DFT results

## BN(CH3)2 adsorbed on Mo(111)
rev-vdW-DF2 results
net Bader charge of the adsorbate: -0.64 e
adsorption-induced work function shift Δφ for a surface area of 1.2 nm² per adsorbate: -0.51 eV
highest harmonic wavenumber of the adsorbate: 3014 1/cm

## Si2Cl6 adsorbed on the Ru(0001)(2×2)-O surface with O in hcp hollows at 1/4 ML, molecular adsorption, coverage 0.99 nm⁻²
r2SCAN+rVV10 results
remark: at best metastable, as a reacted form is lower in r2SCAN+rVV10
net Bader charge of the adsorbate: 0.07 e
work function shift upon adsorption: 0.34 eV

## adsorbed HfI4 on a dried amorphous SiO2 surface having strained, exposed Si atoms and 1.4 free OH groups per nm², molecular adsorption, coverage 0.69 nm⁻²
r2SCAN+rVV10 results
remark: one small patch, and a learned potential made the glass; the surface is metastable, as it has a lower form; at best metastable, as a reacted form is lower in r2SCAN+rVV10
net Bader charge of the adsorbate: 0.07 e
vacuum energy level shift on adsorption: 0.22 eV

## cyclo[CCH2CH2CH(O)CHCH2CH2CH] adsorbed on Rh(111)
rev-vdW-DF2 results
net Bader charge of the adsorbate: -0.64 e
adsorption-induced work function shift Δφ for a surface area of 1.01 nm² per adsorbate: -1.10 eV
highest harmonic wavenumber of the adsorbate: 2989 1/cm

## TaCl5 adsorbed on Si(100)-(2×1) with one OH and one H per dimer, all OH on the same side of the row, molecular adsorption, coverage 0.85 nm⁻²
r2SCAN+rVV10 results
net Bader charge of the adsorbate: -0.12 e
vacuum energy level shift on adsorption: 0.70 eV